Computed values

With HSE06, we obtain for Ti-site Co in rutile (titanium dioxide) (charge -1, spin 2, about D2h symmetry, nucleus: O with 2 Ti at 1.90 Å and 1 Co at 2.01 Å, 2.01 Å from the atom with the most spin, mean of 4 alike) (remark: the ground state is unsure) an isotropic ¹⁷O hyperfine constant A_iso of -13.3 MHz, an axial component of the ¹⁷O hyperfine tensor, (A∥ − A_iso)/2 of -3.30 MHz, a ¹⁷O quadrupole coupling constant of -1.88 MHz, a quadrupole asymmetry parameter of 0.78, a Voronoi atomic spin population ρ of 0.105 electrons and a s-projected spin magnetization within the atom's PAW sphere of 0.007 electrons.

Calculations on O-site S in rutile tin dioxide (net spin 0 μB at charge +6 and 1 μB at charge +5, in a metastable form at charge +5) with HSE06 (remark: it has rearranged away from the named sites; one charge is never the lowest (negative U); the same atoms are lower as another defect; an unsure charge correction; one vibration describes it poorly; from an extrapolated curve; such barriers missed their lab check, and real ones can be far lower) yield an electron capture barrier from Marcus theory (initial charge state +6) of 0.22 eV and a Marcus activation energy for hole capture by the defect in charge state +5 of 0.05 eV.

With r2SCAN+rVV10, we obtain for KNbO3 perovskite ((110) film at 0% biaxial strain, space group R3m, pseudocubic axes a ≤ b) (remark: this method missed its lab check; the cell is polar, so this may be a frozen ferroelectric's response; one mode may be slightly unstable; r2SCAN+rVV10 missed a lab check of how strain shifts anatase's soft mode) an a-axis soft-mode frequency of 212 1/cm, a soft-mode frequency along the b axis of 212 1/cm, a c-axis soft-mode frequency of 212 1/cm, a Δε_soft/ε_ion along a of 0.71, a relative weight of the soft mode in the phonon part of the permittivity (E ∥ b) of 0.71 and a ratio of the soft-mode dielectric strength to the ionic permittivity along c of 0.74.

With LAK on r2SCAN geometries, we obtain for an O atom (bonded to 3 In and 1 Zn; 3.11 Å from the defect) at an O vacancy with one H 3.5 Å away (charge -1; as H on metal; the missing O was bonded to 3 In and 1 Zn; the metals nearest to the vacant site are In at 1.9 Å, In at 2.2 Å, In at 2.2 Å, In at 2.4 Å and Zn at 2.9 Å) in amorphous mixed oxide of indium, gallium and zinc in the atomic proportions 4:2:3 (remark: such values missed their lab check; a learned potential made the glass; it may ionize in a larger cell; metals trap two of the electrons, and in HSE06 such forms are almost never as stable as charge +1) a NQCC C_Q for ¹⁷O of 2.19 MHz.